According to HSE06, the (110) surface of Zn2OSe (I-42d) (5.4 Å film) has a surface energy of 0.48 J/m2. According to PBEsol, the (100) facet of calcium manganese fluoride CaMnF6 (C2/m, monoclinic) (7.8 Å film) has a surface energy of 0.26 J/m2. According to r2SCAN+SOC, intermetallic MgHfPtPd (110) (F-43m, cubic) (6.8 Å film) (remark: doubtful: it includes the strain energy of another functional's geometry) has a surface energy of 1.48 J/m2. At the HSE06 level, the (110) surface of La5NS4 (I4/mmm) (8.6 Å film) (remark: doubtful: it includes the strain energy of another functional's geometry) shows a surface energy of 0.47 J/m2. According to PBEsol, the (100) facet of magnesium manganese copper sulfide MgMnCu2S4 (I-42m, tetragonal) (5.3 Å film) has a surface energy of 0.96 J/m2. According to MACE-MPA-0 (machine-learned potential), intermetallic CeAu4Zn2 (100) (I4/mmm, tetragonal) (3.5 Å film) has a surface energy of 0.99 J/m2. At the HISS level, ScSeS (010) (P-1, triclinic) (9.6 Å film) (remark: doubtful: it includes the strain energy of another functional's geometry) shows a surface energy of 0.26 J/m2. According to PET-OMAD-S (machine-learned potential), intermetallic Mg2IrZn2 (001) (C2/c, monoclinic) (6.6 Å film) has a surface energy of 1.28 J/m2.